DFT results

r2SCAN ΔSCF predicts that Ti_Mo–H_i in 2H-MoS2 [P6_3/mmc, No. 194] (2H polytype, at the measured lattice, charge -1, atom: S with 1 Ti at 2.39 Å and 2 Mo at 2.41 Å, 2.4 Å from the defect) (remark: such values missed their lab check, which had only other elements) has a S 2p binding energy shift with respect to the pristine bulk of -0.94 eV, an initial-state S 2p binding-energy shift with respect to the pristine crystal of -0.96 eV and a core-hole screening component of the sulfur 2p XPS chemical shift vs. the defect-free crystal of 0.02 eV.